{"compound": "wurtzite AlN", "system": "lithium–hydrogen complex (Li_Al–Hᵢ), charge -1, C3v symmetry, atom: the defect's H, with 1 N and 1 Li as neighbours", "method": "r²SCAN", "on-site force constant (stiffest axis, with all other atoms held) [eV/Å²]": 44.8, "on-site force constant (middle axis, with all other atoms held) [eV/Å²]": 1.58, "on-site force constant (softest axis, with all other atoms held) [eV/Å²]": 1.56, "harmonic zero-point energy with H less that with D [meV]": 84}
{"compound": "α-GaN", "system": "arsenic–phosphorus complex (As_N–P_N), charge +1, C1 symmetry, atom: the defect's P, with 4 Ga as neighbours", "method": "r²SCAN", "on-site force constant (stiffest axis, with all other atoms held) [eV/Å²]": 22.0, "on-site force constant (middle axis, with all other atoms held) [eV/Å²]": 21.0, "on-site force constant (softest axis, with all other atoms held) [eV/Å²]": 14.3}